First-principles data

Formula	Space group	Functional	Result
NaZnHI2	Pmmm, orthorhombic	HSE06@PBE	theoretical minimum direct band gap 1.896 eV
Nb6AlSb	Pm-3, cubic	PBEsol	near-Fermi-level density of states (DOS, window half-width ≈ 0.2 eV) 1.346 states/eV per atom